Within DFT (LDA), CuFe2Se4 [Fd-3m] is found to have a volumetric mass density of 7.018 g/cm3, a ⟨d_NN⟩ of 2.307 Å, a unit-cell edge length a of 9.760 Å and an average Fe-site bond length (6 nearest neighbors) of 2.340 Å.
Within DFT-PBE, VMoN2 [P4/mmm] is found to have a volumetric mass density of 7.575 g/cm3, a ⟨d_NN⟩ of 2.120 Å, a unit-cell edge length a of 3.007 Å, a c of 4.240 Å and an average V-site bond length (6 nearest neighbors) of 2.124 Å.
Within DFT-PBE, Sr2ZrHfO6 [Amm2] is found to have a volumetric mass density of 6.237 g/cm3, a ⟨d_NN⟩ of 2.184 Å, a unit-cell edge length a of 8.308 Å, a lattice parameter b of 5.872 Å, a c of 5.905 Å and an average Hf-site bond length (4 nearest neighbors) of 2.059 Å.
W3VSe4Te4 [P3m1] was studied in rev-vdW-DF2, where its volumetric mass density equals 8.651 g/cm3, its ⟨d_NN⟩ equals 2.615 Å, its unit-cell edge length a equals 3.423 Å, its c equals 27.03 Å and its average V-site bond length (6 nearest neighbors) equals 2.592 Å.